DFT results

amorphous InGaZnO4 quenched at 270 K/ps, Zn atom (bonded to 4 O at 1.93 to 1.97 Å), defect-free, quenched sample 1 by LAK on r2SCAN geometries (remark: such values missed their lab check; a learned potential made the glass) -> ⁶⁷Zn quadrupole coupling C_Q (eQV_zz/h) 17.0 MHz
amorphous indium gallium zinc oxide with an atomic ratio of In:Ga:Zn = 1:3:6, Zn atom (bonded to 5 O; 3.62 Å from the defect) at an O vacancy holding one H (charge +1; as H on metal; the missing O was bonded to 1 Ga and 2 Zn; nearest metals Ga at 1.8 Å, Zn at 1.9 Å, Zn at 2.3 Å, Zn at 2.6 Å and Ga at 3.3 Å) by LAK on r2SCAN geometries (remark: such values missed their lab check; a learned potential made the glass) -> ⁶⁷Zn quadrupole coupling C_Q (eQV_zz/h) -3.0 MHz
amorphous In-Zn oxide (In:Zn = 1:5), Zn atom (bonded to 5 O at 2.02 to 2.28 Å), defect-free, quenched sample 2 by LAK on r2SCAN geometries (remark: such values missed their lab check; a learned potential made the glass) -> ⁶⁷Zn quadrupole coupling C_Q (eQV_zz/h) 17.3 MHz
a-InZnO (In:Zn = 1:3), Zn atom (bonded to 4 O; 3.08 Å from the defect) at an O vacancy holding two H (charge +2; as one H on metal and a hydroxyl; the missing O was bonded to 3 In and 1 Zn; nearest metals Zn at 2.1 Å, In at 2.1 Å, In at 2.2 Å, In at 2.7 Å and Zn at 2.8 Å) by LAK on r2SCAN geometries (remark: such values missed their lab check; a learned potential made the glass) -> ⁶⁷Zn quadrupole coupling C_Q (eQV_zz/h) 31.6 MHz